Formula	Symmetry	Case	Method	Remark	Result
α-AlF3(01-12) with one added AlF3 unit	-	ligand transfer F* + Si(CH3)4 → CH3* + SiF(CH3)3, which hands CH3 to the added Al atom (originally bonded to 5 F), 1.92 nm² cell	r2SCAN+rVV10	not checked against measurements; the product has a lower form	overall reaction energy, separated reactants to separated products 0.62 eV; desorption energy of the product molecule 1.63 eV
ordered Hf₀.₅Zr₀.₅O₂	Cmmm, orthorhombic	Si_Zr center, in the growth that favours it most, with chemical potentials relative to the elements of -7.11 eV for Si and -9.04 eV for Zr	r2SCAN with HSE06 band edges + a polaron self-interaction correction	the host itself is unstable; the chemical potentials are unsure; not checked against measurements	defect formation energy of the +1 charge state for EF at the valence band edge 1.30 eV
the aqueous reaction H2O2 + InCl2(SbH2)(H2O) → H2O + InCl2(OSbH2)(H2O)	-	undissociated molecules at 1 mol/L in pure water, no explicit solvent	ωB97M-V/C-PCM//B3LYP-D4	checked against only a few measurements	ΔG of reaction (25 °C) -264.0 kJ mol⁻¹
bare Mo(110) surface	-	trimethylaluminium adsorbed, 1.12 nm² cell, gas at 10 Pa	transition-state theory on optB88-vdW//r2SCAN+rVV10	not checked against measurements; a lower, reacted state exists	log₁₀ of the equilibrium fractional surface coverage of the undissociated molecule at 250 °C, reactions excluded 0.0